Simulation summary

According to PBEsol, LuSe (lutetium monoselenide) [P-6m2] has a crystallographic density D<sub>x</sub> of 9.63 g/cm3, an E<sub>hull</sub> (compound itself excluded from the hull) of 37 meV/atom and a density of states at the Fermi energy of 0.46 per eV per atom.